At the TM level, the vanadium cobalt nickel silicide VCoNi$_{2}$Si$_{5}$ (Imm2) shows a N(E) within ~0.2 eV of E$_{F}$ of 0.393 states/eV per atom.
At the PBEsol level, a (100) slab of lanthanum cobalt nickel phosphide LaCoNiP$_{2}$ (thickness: approx. 8 Å) shows a N(E) within ~0.2 eV of E$_{F}$ of 0.632 states/eV per atom and a largest atomic spin magnetic moment of 0.000 μB.